Calculated properties

InNbO₄(110) with a TaB₂(101̄1) overlayer
functional: r2SCAN+rVV10
shortest distance across: 1.46 Å
interface dipole: 0.38 eV

SiC(110) (F4̄3m) with a LaS(100) overlayer
functional: r2SCAN+rVV10
shortest distance across: 2.47 Å
interface dipole: -3.16 eV

LaVO₄(001) with a tetragonal MoO₂(001) overlayer
functional: r2SCAN+rVV10
shortest distance across: 1.76 Å
interface dipole: 0.62 eV

P4/nmm InBi(001) on F-43m ZnSe(100)
functional: r2SCAN+rVV10
shortest distance across: 2.87 Å
interface dipole: -0.49 eV